Simulation summary

rev-vdW-DF2 predicts that the reaction SiF3I* → SiF2I* + F* on Si-terminated C49-TiSi2(021) (axes a < c < b) (remark: not checked against measurements; a pose with a barely broken bond is lower) has a reaction energy with each species adsorbed separately of -0.56 eV.

r2SCAN+rVV10 predicts that the reaction Ru(PhEt)(Et-chd·H)* + H2 → RuH(PhEt)* + Et-chd·H2 on a-Al2O3 with 7.2 OH groups per nm² after chemisorption of Ru(PhEt)(Et-chd) at a surface O-H site to form O-Ru(PhEt)(Et-chd·H)* (in-plane cell area 1.11 nm²) (remark: not checked against measurements; one patch of a glass that a learned potential made; the slab has a lower form) has a ΔE_rxn (separated reactants → adsorbed products) of -1.14 eV, a reaction energy between isolated reactants and isolated products of -0.99 eV and a desorption energy of the gaseous by-product of 0.14 eV.

r2SCAN+rVV10 gives the reaction O-H* + Ru(tmm)(CO)3 → O-Ru(CO)3(tmm·H)* (Ru(tmm)(CO)3 = tricarbonyl(trimethylenemethane)ruthenium) at a full inhibitor layer of acetic acid (bound by AcOH + OH* → C2H3O2* + H2O; 3.4 per nm²) on amorphous WO3 with an OH density of 4.1 nm⁻², as a model of native W oxide (in-plane cell area 1.46 nm²) (remark: not checked against measurements; one patch of a glass that a learned potential made) a ΔE_rxn (separated reactants → adsorbed products) of 0.26 eV.

rev-vdW-DF2 gives the reaction Co(CO)3* → Co(CO)2* + CO* on Si-terminated CoSi2(111) precovered with 16.1 Si per nm² (1.12 nm² cell) (remark: this method puts whole depositions too far uphill) a reaction energy with each species adsorbed separately of -0.03 eV.